DFT results

| Formula | System | Functional | Remark | Result |
|---|---|---|---|---|
| amorphous ternary oxide containing indium and gallium in a mole ratio of 3 to 1 | In atom (bonded to 5 O; to 6 O without the defect; 2.60 Å from the defect) at interstitial H (charge -1; as a hydroxyl; nearest metals In at 2.6 Å, In at 2.7 Å, In at 2.8 Å, In at 2.9 Å and In at 3.1 Å) | HSE06 on r2SCAN geometries | such values missed their lab check, which had only other elements; a learned potential made the glass; it may ionize in a larger cell; metals trap two of the electrons, and in HSE06 such forms are almost never as stable as charge +1 | ¹¹⁵In NQCC (C_Q) 324 MHz |
| amorphous phase of In-Ga-Zn-O with 3:1:2 cation stoichiometry | In atom (bonded to 6 O; 3.56 Å from the defect) at an O vacancy holding one H (charge +1; as H on metal; the missing O was bonded to 2 In, 1 Ga and 1 Zn; nearest metals Zn at 2.0 Å, In at 2.1 Å, Ga at 2.3 Å, In at 2.5 Å and Zn at 3.2 Å) | LAK on r2SCAN geometries | such values missed their lab check, which had only other elements; a learned potential made the glass | ¹¹⁵In NQCC (C_Q) -111 MHz |
| amorphous In-Ga-Zn oxide (In:Ga:Zn = 5:1:6) | In atom (bonded to 6 O; 3.98 Å from the defect) at an O vacancy (charge 0; the missing O was bonded to 2 In and 2 Zn; nearest metals Zn at 2.1 Å, In at 2.3 Å, Zn at 2.3 Å, In at 2.5 Å and Zn at 2.9 Å) | LAK on r2SCAN geometries | such values missed their lab check, which had only other elements; a learned potential made the glass; it may ionize in a larger cell; the sign means little, as η is near 1 | ¹¹⁵In NQCC (C_Q) -131 MHz |
| a-InGaZnO4 (low density, 5.53 g/cc) | In atom (bonded to 5 O at 2.01 to 2.21 Å), non-defective cell, melt-quench realization 7 | HSE06 on r2SCAN geometries | such values missed their lab check, which had only other elements; a learned potential made the glass | ¹¹⁵In NQCC (C_Q) 102 MHz |
| amorphous phase of In-Ga-Zn-O with 2:2:1 cation stoichiometry | In atom (neighbours O at 2.10, 2.12, 2.13 and 2.19 Å; H at 1.81 Å; nearest metal Zn at 3.11 Å; 1.81 Å from the defect) at interstitial H (charge -1; as H on metal; nearest metals In at 1.8 Å, Ga at 1.9 Å, Zn at 3.3 Å, In at 3.4 Å and In at 3.4 Å) | LAK on r2SCAN geometries | such values missed their lab check, which had only other elements; a learned potential made the glass; usually not the lowest form at this charge; includes a lasting rearrangement of the glass; the sign means little, as η is near 1 | ¹¹⁵In NQCC (C_Q) -66 MHz; asymmetry parameter of the nuclear quadrupole interaction 0.99 |
| In2O3 in the amorphous phase | In atom (bonded to 5 O; 2.60 Å from the defect) at interstitial H (charge -1; as a hydroxyl; nearest metals In at 2.6 Å, In at 2.7 Å, In at 3.0 Å, In at 3.2 Å and In at 3.2 Å) | HSE06 on r2SCAN geometries | such values missed their lab check, which had only other elements; a learned potential made the glass; it may ionize in a larger cell; metals trap two of the electrons, and in HSE06 such forms are almost never as stable as charge +1; includes a lasting rearrangement of the glass | ¹¹⁵In NQCC (C_Q) 267 MHz |
| amorphous In-Ga-Zn oxide (In:Ga:Zn = 1:3:2) | In atom (bonded to 4 O; 3.08 Å from the defect) at interstitial H (charge +1; as a hydroxyl; nearest metals Zn at 2.4 Å, Ga at 2.4 Å, In at 2.7 Å, Zn at 3.1 Å and In at 3.1 Å) | HSE06 on r2SCAN geometries | such values missed their lab check, which had only other elements; a learned potential made the glass | ¹¹⁵In NQCC (C_Q) -223 MHz |
| amorphous ternary oxide containing indium and zinc in a mole ratio of 1 to 1 | In atom (bonded to 6 O; 2.73 Å from the defect) at an O vacancy holding one H (charge -1; as H on metal; the missing O was bonded to 2 In and 1 Zn; nearest metals In at 1.6 Å, In at 1.8 Å, Zn at 2.3 Å, In at 3.2 Å and In at 3.3 Å) | DFT-r2SCAN | such values missed their lab check, which had only other elements; a learned potential made the glass; the structure isn't a minimum in HSE06; it may ionize in a larger cell; metals trap two of the electrons, and in HSE06 such forms are almost never as stable as charge +1 | ¹¹⁵In NQCC (C_Q) 101 MHz; asymmetry parameter of the nuclear quadrupole interaction 0.71 |
| amorphous phase of In-Ga-Zn-O with 4:2:3 cation stoichiometry | In atom (with a share of the trapped electrons; neighbours O at 2.11, 2.11 and 2.23 Å; nearest metal In at 2.80 Å; 2.76 Å from the defect) at interstitial H (charge -1; as a hydroxyl; nearest metals In at 2.6 Å, In at 2.7 Å, In at 2.8 Å, In at 2.8 Å and Zn at 3.1 Å) | LAK on r2SCAN geometries | such values missed their lab check, which had only other elements; a learned potential made the glass; it may ionize in a larger cell; metals trap two of the electrons, and in HSE06 such forms are almost never as stable as charge +1; includes a lasting rearrangement of the glass | ¹¹⁵In NQCC (C_Q) -328 MHz; asymmetry parameter of the nuclear quadrupole interaction 0.59 |
| amorphous ternary oxide containing indium and zinc in a mole ratio of 1 to 3 | In atom (with a share of the trapped electrons; neighbours O at 2.17, 2.18, 2.18 and 2.28 Å; nearest metal Zn at 2.86 Å; 1.93 Å from the defect) at an O vacancy (charge 0; the missing O was bonded to 2 In and 2 Zn; nearest metals Zn at 1.6 Å, Zn at 1.8 Å, In at 1.9 Å, In at 2.8 Å and Zn at 2.9 Å) | LAK on r2SCAN geometries | such values missed their lab check, which had only other elements; a learned potential made the glass | ¹¹⁵In NQCC (C_Q) -117 MHz; asymmetry parameter of the nuclear quadrupole interaction 0.78 |
| amorphous phase of In-Ga-Zn-O with 1:1:2 cation stoichiometry | In atom (bonded to 4 O; to 5 O without the defect; 2.13 Å from the defect) at an O vacancy (charge 0; the missing O was bonded to 2 In and 2 Zn; nearest metals Zn at 1.7 Å, In at 2.0 Å, In at 2.1 Å, Zn at 2.4 Å and In at 3.2 Å) | DFT-r2SCAN | such values missed their lab check, which had only other elements; a learned potential made the glass | ¹¹⁵In NQCC (C_Q) -184 MHz; asymmetry parameter of the nuclear quadrupole interaction 0.10 |
| amorphous ternary oxide containing indium and zinc in a mole ratio of 1 to 5 | In atom (bonded to 6 O at 2.16 to 2.52 Å), non-defective cell, melt-quench realization 1 | HSE06 on r2SCAN geometries | such values missed their lab check, which had only other elements; a learned potential made the glass | ¹¹⁵In NQCC (C_Q) 222 MHz |
| amorphous phase of In-Ga-Zn-O with 2:1:1 cation stoichiometry | In atom (with a share of the trapped electrons; neighbours O at 2.19, 2.20, 2.23 and 2.25 Å; nearest metal In at 2.89 Å; 4.91 Å from the defect) at interstitial H (charge -1; as a hydroxyl; nearest metals Ga at 2.4 Å, Ga at 2.7 Å, In at 2.7 Å, Ga at 2.8 Å and Ga at 3.1 Å) | DFT-r2SCAN | such values missed their lab check, which had only other elements; a learned potential made the glass; the structure isn't a minimum in HSE06; it may ionize in a larger cell; metals trap two of the electrons, and in HSE06 such forms are almost never as stable as charge +1 | ¹¹⁵In NQCC (C_Q) -222 MHz; asymmetry parameter of the nuclear quadrupole interaction 0.89 |
| amorphous ternary oxide containing indium and gallium in a mole ratio of 1 to 1 | In atom (bonded to 6 O; to 5 O without the defect; 2.57 Å from the defect) at interstitial H (charge -1; as a hydroxyl; nearest metals Ga at 2.4 Å, In at 2.6 Å, In at 2.7 Å, Ga at 2.8 Å and Ga at 2.9 Å) | LAK on r2SCAN geometries | such values missed their lab check, which had only other elements; a learned potential made the glass; the structure isn't a minimum in HSE06; metals trap two of the electrons, and in HSE06 such forms are almost never as stable as charge +1; includes a lasting rearrangement of the glass | ¹¹⁵In NQCC (C_Q) -102 MHz |
| amorphous phase of In-Ga-Zn-O with 2:1:2 cation stoichiometry | In atom (bonded to 6 O at 2.05 to 2.31 Å), non-defective cell, melt-quench realization 1 | LAK on r2SCAN geometries | such values missed their lab check, which had only other elements; a learned potential made the glass | ¹¹⁵In NQCC (C_Q) 175 MHz |
| amorphous phase of In-Ga-Zn-O with 10:1:1 cation stoichiometry | In atom (bonded to 7 O at 2.17 to 2.44 Å), non-defective cell, melt-quench realization 3 | HSE06 on r2SCAN geometries | such values missed their lab check, which had only other elements; a learned potential made the glass | ¹¹⁵In NQCC (C_Q) -125 MHz |
| amorphous ternary oxide containing indium and zinc in a mole ratio of 2 to 1 | In atom (bonded to 6 O and 1 H; to 6 O without the defect; 2.10 Å from the defect) at interstitial H (charge -1; as H on metal; nearest metals In at 1.8 Å, In at 2.1 Å, In at 2.7 Å, Zn at 3.1 Å and Zn at 3.4 Å) | HSE06 on r2SCAN geometries | such values missed their lab check, which had only other elements; a learned potential made the glass; usually not the lowest form at this charge | ¹¹⁵In NQCC (C_Q) 171 MHz |
| amorphous phase of In-Ga-Zn-O with 1:3:6 cation stoichiometry | In atom (bonded to 5 O at 2.03 to 2.47 Å), non-defective cell, melt-quench realization 1 | HSE06 on r2SCAN geometries | such values missed their lab check, which had only other elements; a learned potential made the glass | ¹¹⁵In NQCC (C_Q) 282 MHz |
| amorphous ternary oxide containing indium and gallium in a mole ratio of 2 to 1 | In atom (bonded to 6 O and 1 H; to 7 O without the defect; 1.93 Å from the defect) at interstitial H (charge -1; as H on metal; nearest metals In at 1.9 Å, In at 1.9 Å, Ga at 2.5 Å, Ga at 2.6 Å and In at 3.2 Å) | HSE06 on r2SCAN geometries | such values missed their lab check, which had only other elements; a learned potential made the glass; usually not the lowest form at this charge; includes a lasting rearrangement of the glass | ¹¹⁵In NQCC (C_Q) -198 MHz |
| amorphous phase of In-Ga-Zn-O with 3:1:1 cation stoichiometry | In atom (bonded to 5 O; to 6 O without the defect; 2.94 Å from the defect) at interstitial H (charge -1; as H on metal; nearest metals In at 1.8 Å, Zn at 1.9 Å, Ga at 2.7 Å, In at 2.9 Å and In at 3.3 Å) | HSE06 on r2SCAN geometries | such values missed their lab check, which had only other elements; a learned potential made the glass; usually not the lowest form at this charge | ¹¹⁵In NQCC (C_Q) 205 MHz |
| amorphous ternary oxide containing indium and zinc in a mole ratio of 5 to 1 | In atom (bonded to 6 O; 3.18 Å from the defect) at interstitial H (charge -1; as a hydroxyl; nearest metals Zn at 2.1 Å, In at 2.5 Å, In at 2.5 Å, In at 2.6 Å and In at 3.2 Å) | DFT-r2SCAN | such values missed their lab check, which had only other elements; a learned potential made the glass; it may ionize in a larger cell; metals trap two of the electrons, and in HSE06 such forms are almost never as stable as charge +1 | ¹¹⁵In NQCC (C_Q) -132 MHz; asymmetry parameter of the nuclear quadrupole interaction 0.37 |